Co$_{2}$P$_{2}$Zr [P-3m1], +3% strain along the [11-20] axis, no transverse cell relaxation by r2SCAN => density of states within about 0.2 eV of the Fermi energy 0.824 states/eV per atom, strain energy per atom 10.88 meV per atom, uniaxial tensile stress (negative in compression) 8.157 GPa
GaH$_{6}$Y [R-3m] by HSE06 => computed E$_{g}$ 0.0 eV